Simulation summary

At the r2SCAN level, Cu4Ni2SiGeO10 (Cm) shows a largest spin moment on one atom of 1.696 μB.
At the MS-B86bl level, Zr3Rh (Pm-3n) (using the Nb3Rh cell parameters) shows a density of states within about 0.2 eV of the Fermi level of 0.984 states/eV per atom.
According to MN12-L, WAl8 (I4/mmm) (under biaxial strain of +2% in the (001) plane, other dimensions fixed) has a density of states within about 0.2 eV of the Fermi level of 0.467 states/eV per atom.
At the PBEsol level, Pu3Al (P4mm) (+1.2% (001) biaxial strain) shows a volume of 19.6 Å³/atom.
According to PBEsol, magnesium methanide (Fm-3m) (-1.5% (001) biaxial strain) has a hole mass (harmonic mean over directions) of 0.675 m_e, an energy relative to the unstrained cell of 5.611 meV/atom and a mean in-plane stress, positive in tension of -4.605 GPa.
According to r2SCAN, Fe3CoMn2 (C2/m) (under biaxial strain of +1.6% in the (001) plane, other dimensions fixed) has a net magnetic moment of 2.65 μB/atom.
According to r2SCAN, BaCaHgP2 (Cmc21) has a lattice constant a of 4.332 Å, a lattice constant b of 17.44 Å, a lattice constant c of 7.023 Å, a density of 5.507 g/cm³ and a mean distance to the nearest neighbour of 2.813 Å.
At the PBEsol level, Ni2PdSn2 (P3m1) (+1% (0001) biaxial strain) shows a density of states within about 0.2 eV of the Fermi level of 0.451 states/eV per atom, an energy relative to the unstrained cell of 2.908 meV/atom and a mean in-plane stress, positive in tension of 2.982 GPa.
At the r2SCAN level, Y3Sb2Bi (P-3m1) shows a density of 6.531 g/cm³, a mean distance to the nearest neighbour of 3.115 Å, a lattice constant a of 4.413 Å, a lattice constant c of 21.68 Å and a mean distance from the Sb site to its 6 nearest neighbours of 3.110 Å.
According to LDA, manganese disulphide (P63mc) (up-up-down-down magnetic structure) has a net magnetic moment of 0.00 μB/atom.
At the OFR2 level, Zr5W2 (R-3m) shows a calculated band gap of 0.00 eV.
At the sX-LDA level, YPd (Pm-3m) shows a density of states within about 0.2 eV of the Fermi level of 0.567 states/eV per atom and a mean Fermi velocity of 7.704 10⁵ m/s.
At the HSE06 level, Ba2UP2O10 (C2/m) (+2.25% (100) biaxial strain) shows a calculated band gap of 4.33 eV.
At the LDA level, CaMg (Pm-3m) shows a bulk modulus of 29 GPa.
According to PBEsol, AgGa3AsPSe2 (P2) (P2 order) (remark: doubtful: the gap is so narrow that the bands may be inverted) has a hole mass (harmonic mean over directions) of 0.088 m_e.
At the PBEsol level, Ba4Mg3Zn (P4/mmm) (+2.4% (001) biaxial strain) shows a volume of 37.8 Å³/atom.
At the PET-OMat-S (machine-learned potential) level, AgCo3Al4 (P4/mmm) (remark: without LO-TO splitting) shows a highest zone-center phonon frequency of 377 cm-1.
At the MGGAC level, Rb2MoWCl12 (R-3m) (remark: doubtful: the average over energy may be far from the value at the Fermi level itself, and can even change the other way) shows a density of states within about 0.4 eV of the Fermi level of 0.401 states/eV per atom.
According to r2SCAN, CH4 (I-43m) (at 1 GPa) (remark: doubtful) has a hole mass (harmonic mean over directions) of 1.607 m_e.
According to HSE06, Ba4PtLi (C2/m) has a calculated band gap of 0.00 eV.
At the PET-OMat-S (machine-learned potential) level, YZrFe2CGe2 (Cm) (remark: without LO-TO splitting) shows a highest zone-center phonon frequency of 912 cm-1.
At the HSE06 level, TaW4MoN6 (P-6m2) shows a density of states within about 0.4 eV of the Fermi level of 0.384 states/eV per atom.
At the HSE06 level, Hf6Zn4InPb (I4/mmm) (+3% biaxial strain in the (001) plane) (remark: doubtful) shows an energy relative to the unstrained cell of 15.11 meV/atom.
According to HSEsol, CoPt3Pd4 (C2/m) has a net magnetic moment of 0.62 μB/atom.